Computed values

BaSi4O9 (P-6c2), Rh substituting for Si (4-fold site), 1 in 8 / DFT-LDA (remark: doubtful) / theoretical maximum bandgap in the neighbourhood of the Fermi energy: 1.096 eV